Simulation summary

| Compound | Space group | Functional | Result |
|---|---|---|---|
| Ca₃Sc₂ZrAs₆ | C2/m | r²SCAN | Zr quadrupolar coupling magnitude 1.34 MHz; maximum zirconium nuclear quadrupole resonance (NQR) frequency 0.401 MHz |
| Sr₂PdAu₃Bi₄ | P4̄m2 | r2SCAN+rVV10 | Pd quadrupolar coupling magnitude 13.5 MHz; maximum palladium nuclear quadrupole resonance (NQR) frequency 4.06 MHz |
| CuZn₂Ta₂O₈ | C2/c | r2SCAN+U | Zn quadrupolar coupling magnitude 19.3 MHz; maximum zinc nuclear quadrupole resonance (NQR) frequency 5.65 MHz; zz component of the Ta electric-field-gradient tensor in its principal axis system 12.3 ×10²¹ V/m²; EFG asymmetry (Ta) 0.55; Ta quadrupolar coupling magnitude 947 MHz; maximum tantalum nuclear quadrupole resonance (NQR) frequency 196 MHz |
| NiS₂O₆F₂ | P3̄ | r2SCAN+U+rVV10 | S quadrupolar coupling magnitude 13.1 MHz; maximum sulfur nuclear quadrupole resonance (NQR) frequency 6.53 MHz; zz component of the O electric-field-gradient tensor in its principal axis system 13.8 ×10²¹ V/m²; EFG asymmetry (O) 0.18; O quadrupolar coupling magnitude 8.56 MHz; maximum oxygen nuclear quadrupole resonance (NQR) frequency 2.55 MHz |
| BaAg₃Al₂ | Cmcm | r²SCAN | Al quadrupolar coupling magnitude 2.66 MHz; maximum aluminum nuclear quadrupole resonance (NQR) frequency 0.795 MHz |
| CaPd₂Ge | Pnma | r²SCAN | Pd quadrupolar coupling magnitude 93.0 MHz; maximum palladium nuclear quadrupole resonance (NQR) frequency 25.8 MHz; zz component of the Ge electric-field-gradient tensor in its principal axis system 4.76 ×10²¹ V/m²; EFG asymmetry (Ge) 0.07; Ge quadrupolar coupling magnitude 22.6 MHz; maximum germanium nuclear quadrupole resonance (NQR) frequency 3.76 MHz |
| Sr₂Ca₂Ga₃ | C2/m | r²SCAN | Ca quadrupolar coupling magnitude 0.981 MHz; maximum calcium nuclear quadrupole resonance (NQR) frequency 0.210 MHz |
| Mo₄MnSi₃ | I4/mcm | r²SCAN | Mn quadrupolar coupling magnitude 33.0 MHz; maximum manganese nuclear quadrupole resonance (NQR) frequency 9.90 MHz |